- atom of boron moving across linkage 21 (Si²⁺-O-Si⁴⁺, bond angle of 150 degrees) at the +2.0%-strained model B interface between Si(001) and SiO2: PET-MAD (a learned potential) reaction energy of the hop 0.562 eV, migration barrier 1.05 eV
- sulfur impurity replacing germanium at site 8, surrounded by 4 Ti and 2 Ge, inside the amorphous Ti0.50(Si,Ge)0.50 film contacting Si0.5Ge0.5 (wide sample 3): r2SCAN (VASP, relaxed, k points: 3) ΔE_seg (bulk reference) -3.41 eV, Φ_Bn shift -0.00622 eV, dopant-induced volume change 1.61 Å³